First-principles data

4H-SiC (space group P6₃mc, #186), C-site F adjacent to Si-site vanadium, 4H polytype, charge +3, spin 1/2, on the quasi-cubic site of C and the quasi-cubic site of Si, about C1 symmetry, nucleus: V with 4 C at 1.89 to 2.18 Å and 3 Si at 2.56 to 2.62 Å, part of the defect and with the most spin by PBEsol on HSE06 geometries (remark: transition-metal guests' couplings missed their lab check; the orbital term is left out, and may be large) => isotropic ⁵¹V hyperfine coupling constant -79.1 MHz, dipolar ⁵¹V hyperfine coupling T (A∥ = a_iso + 2T) -75.0 MHz
m-HfO₂, Hf-site vanadium, charge -1, spin 1, about C1 symmetry, nucleus: V with 7 O at 2.02 to 2.30 Å, part of the defect and with the most spin by DD-PBE0 on HSE06 geometries (remark: transition-metal guests' couplings missed their lab check; the orbital term is left out, and may be large) => isotropic ⁵¹V hyperfine coupling constant -141 MHz, dipolar ⁵¹V hyperfine coupling T (A∥ = a_iso + 2T) 22.3 MHz